WC predicts that ordered AlTa0.5Nb0.5O4 in Cm, monoclinic (remark: doubtful: it includes the strain energy of another functional's geometry) has an enthalpy of mixing ΔH_mix from the Cmc21 end members AlTaO4 and AlNbO4 of 1.874 meV/atom.
rev-vdW-DF2+U predicts that the IrO4Ti (100) surface in Cmmm, orthorhombic (9.6 Å thick film) (remark: doubtful: it includes the strain energy of another functional's geometry) has a surface energy of 1.74 J m-2.
GGA-PBEsol gives the (10-10) surface of Cd3MgZn2O6 in P31m (5.1 Å film) an ionization potential (IP) of 5.99 eV.
LDA gives the (001) surface of α-MoSi2 in I4/mmm (3.9 Å film) a density of electronic states g(E) within roughly 0.2 eV on either side of the Fermi level of 1.230 states/eV per atom.
MACE-MPA-0+D3(BJ) (machine-learned potential) gives an isolated sheet of Au2S4W in P-42m, tetragonal (2-layer) an energy of cleavage of 0.48 J m-2.
GGA-PBEsol gives ZrTiN2 in R-3m a density of electronic states g(E) within roughly 0.4 eV on either side of the Fermi level of 0.394 states/eV per atom.
GGA-PBEsol gives a (110) thin film of tantalum monoboride (thickness ≈ 11 Å, Nb substituted for the outermost Ta) an electron work function of 4.24 eV.
HSE predicts that InSc2N3 in P3m1 has a computed band-gap energy of 2.89 eV.
MACE-MPA-0 (machine-learned potential) gives a neutral zinc monovacancy (V_Zn) in CdHgS3Zn in P3m1, trigonal (24 atoms per supercell, pure elements as reference) an E_form of 3.07 eV.
SCAN predicts that an isolated sheet of ordered Sn0.5Ge0.5Se in P2_1/m, monoclinic (3-layer) has a hole effective mass (harmonic mean over directions) of 0.253 m₀.
GGA-PBEsol gives CdMg4O6Zn in Pm, monoclinic a theoretical density of 5.106 g/cm3, a nearest-neighbor distance averaged over all atoms of 2.116 angstrom, a unit-cell edge length a of 5.288 angstrom, a unit-cell parameter b of 3.046 angstrom, a c lattice constant of 7.491 angstrom and a lattice angle β of the conventional cell of 90.17 °.
GGA-PBE gives the CGe2Si2Sn (100) surface in I-4m2, tetragonal (7.3 Å thick film) (remark: doubtful: it includes the strain energy of another functional's geometry) a surface energy of 0.25 J m-2.
PW91 predicts that the (100) surface of Ga2Al3P3As2 in Imm2 (5.9 Å film) has an ionization potential (IP) of 5.50 eV.
GGA-PBEsol predicts that the 2H-gallium arsenide (11-20) surface (12.0 Å thick film) has a computed band-gap energy of 1.09 eV. Experiment gives bulk GaAs (cubic, F-43m) a band gap of 1.42 eV (direct).
GGA-PBE predicts that the CoNi2Si6 (001) surface in Immm, orthorhombic (5.7 Å thick film) (remark: doubtful: it includes the strain energy of another functional's geometry) has a surface energy of 1.46 J m-2.
SevenNet-l3i5 (machine-learned potential) gives Al2Cl5F in I4/mmm, tetragonal an E_form of -1.60 eV per atom.
GGA-PBE predicts that a neutral copper antisite on the platinum site (Cu_Pt) in L12 CuPt3 in Pm-3m, cubic (32-atom supercell) has a density of electronic states g(E) within roughly 0.4 eV on either side of the Fermi level of 0.889 states/eV per atom.
r²SCAN+rVV10 predicts that the C5Hf2Ta3 (110) surface in I4/mmm, tetragonal (6.8 Å thick film) has a density of electronic states g(E) within roughly 0.2 eV on either side of the Fermi level of 0.221 states/eV per atom.
GGA-PBEsol predicts that a neutral H interstitial in Ta4NbC5 in C2/m (30-atom cell, from the pure elements) has an E_form of 1.78 eV.
HSE06@PBE predicts that the ordered Cd0.25Hg0.5Zn0.25S (010) surface in Cm, monoclinic (4.1 Å thick film) has an ionization potential (IP) of 6.50 eV.
PBE+D3(BJ) gives an isolated sheet of BiS3Sb in Cm, monoclinic (2-layer) an ionization potential (IP) of 5.90 eV.
GGA-PBE predicts that AlGaSe4Zn in I-4, tetragonal has an E_form of -0.74 eV per atom.
GGA-PBEsol gives the L11 CuNi (11-20) surface (4.9 Å thick film) a surface energy of 2.42 J m-2.
PET-MAD-S 1.6 (machine-learned potential) predicts that an isolated sheet of Bi2InSb2Sc3Te12 has an E_form of -0.68 eV per atom.